Simulation summary

Q: What does r2SCAN+rVV10 give for graphite (C) (P63/mmc) (+1.2% shear strain between [11-20] and [0001])?
A: The strain energy per atom is 0.020 meV atom⁻¹ and the tangential stress is 0.063 GPa.

Task: estimate the PET-OMat-S (machine-learned potential) result for MoPt3 (Pmmn) (+1.6% biaxial strain in the (100) plane, other dimensions held).
Answer: strain energy per atom 13.71 meV atom⁻¹ and average in-plane stress (σxx + σyy)/2 (tensile > 0) 8.496 GPa

Q: What does PBEsol give for Li2TiN2 (P-3m1) (ε_[1-100] = +1.2%, uniaxial)?
A: The strain energy per atom is 1.248 meV atom⁻¹ and the applied uniaxial stress (σ > 0 for tension) is 4.104 GPa.

Task: estimate the r²SCAN result for Cu2ZnSnS3Se (P1) (+2% axial strain along [010] at fixed cross-section).
Answer: strain energy per atom 2.516 meV atom⁻¹ and applied uniaxial stress (σ > 0 for tension) 1.914 GPa